DFT results

At the PET-OMat-S (machine-learned potential) level, Pd2Tl3 [P-3m1] (-2.4% biaxial strain in the (10-10) plane) shows an energy relative to the unstrained cell of 6.225 meV/atom and a mean in-plane stress, positive in tension of -1.862 GPa.
According to r2SCAN, Cu2In4PS4Sb [No. 21] has a volume of 24.1 Å³/atom.
According to PBEsol, zinc titanium nitride [No. 122] (+4.5% equibiaxial strain in (001), other strain components zero) has a theoretical band gap of 1.79 eV.
At the r2SCAN level, AlAs2Ga2P [No. 156] shows a mean electron mass of 0.09 m_e.
According to HSEsol, indium phosphide (+5.4% [001]/[110] shear strain) has a theoretical smallest direct gap of 1.220 eV, an energy relative to the unstrained cell of 11.06 meV/atom and a shear stress of 2.620 GPa. In the lab, unstrained InP (zincblende, F-43m) shows a band gap of 1.34 eV (298 K, direct).
According to r2SCAN+rVV10, CuGeY2 [No. 38] has a volume of 22.3 Å³/atom.
At the PBEsol level, PbSiSn2 [No. 122] (uniaxial strain ∥ [110]: +1%) shows a theoretical band gap of 0.00 eV.
At the SevenNet-l3i5 (machine-learned potential) level, AsFMgO4Sr [No. 15] shows a shear modulus (Hill average) of 36.07 GPa, a Young's modulus (Hill average) of 93.41 GPa, a Poisson's ratio (Hill average) of 0.295, a longitudinal speed of sound in a polycrystal of 5.486 km/s, a transverse speed of sound in a polycrystal of 2.959 km/s and an elastic Debye temperature of 412.0 K.